Formula  Case  Method  Remark  Result
S adsorbed on clean NiAl(110), coverage 8.7 nm⁻²  0.92 nm² cell  r²SCAN+rVV10  a rebuilt layer, which a real surface needn't reach; from a provisional projection  ⟨ICOHP⟩ of intact Al–Ni back bonds before modification (lifted surface Al bearing 3 added S) -1.63 eV; mean ICOHP per surviving Al–Ni back bond on the modified surface (lifted surface Al bonded to 3 of the added S atoms) -1.06 eV
initially clean NiSi(010) (Pnma setting, b the shortest axis) after adsorption of 3.5 Br/nm²  1.13 nm² cell  r²SCAN+rVV10  a rebuilt layer, which a real surface needn't reach; from a provisional projection; the starting surface has a lower form  pre-modification mean ICOHP of the back bonds to Ni that survive, at surface Si that becomes bonded to 1 added Br -1.83 eV; bond-averaged ICOHP for intact back bonds from surface Si with 1 added Br to neighboring Ni, after modification -2.00 eV